When a Ga atom (with a share of the trapped electrons; neighbours O at 1.83, 1.88 and 1.98 Å; nearest metal Ga at 2.44 Å; 1.7 Å from the defect) at an O vacancy holding one H (charge -1; as H on metal; the missing O was bonded to 3 Ga; nearest metals Ga at 1.5 Å, Ga at 1.7 Å, Ga at 1.9 Å, Ga at 3.3 Å and Ga at 3.5 Å) in amorphous Ga-Zn-O with Ga:Zn = 5:1 is calculated with r²SCAN ΔSCF (remark: not checked against measurements; a learned potential made the glass; metals trap two of the electrons, and in HSE06 such forms are almost never as stable as charge +1; without the cell's charged background, about 0.2 eV higher per unit of positive charge), the Ga 2p core-level binding energy shift relative to the Ga average in the defect-free film is -0.53 eV.